Simulation summary

[HSE06 hybrid DFT] CdZn2STe2 [C222]: maximum first-shell bond length around zinc = 2.678 Å
[HSE06 hybrid DFT] SeTe₂Zn₃ [No. 21], -0.75% biaxial strain in the (001) plane: maximum first-shell bond length around zinc = 2.680 Å, strain component in the direction normal to (001) = 0.599 %
[r2SCAN meta-GGA] Cd₄MgTe₇Zn₂ [No. 44], +2% uniaxial strain along [100]: maximum first-shell bond length around zinc = 2.701 Å, average transverse strain = -0.634 %
[r2SCAN meta-GGA] BaCuZn₂ [No. 63], +0.75% uniaxial strain along [100]: maximum first-shell bond length around zinc = 2.751 Å, average transverse strain = -0.285 %
[r2SCAN meta-GGA] Au₆GaZn [No. 65]: maximum first-shell bond length around zinc = 3.074 Å
[r2SCAN meta-GGA] Sr3Zn2Sn2 [Immm], +3% biaxial strain in the (001) plane: maximum first-shell bond length around zinc = 2.728 Å, strain component in the direction normal to (001) = -1.649 %
[GGA-PBEsol] LaZn₂ [No. 74], -1.5% biaxial strain in the (010) plane: maximum first-shell bond length around zinc = 2.742 Å, strain component in the direction normal to (010) = 1.209 %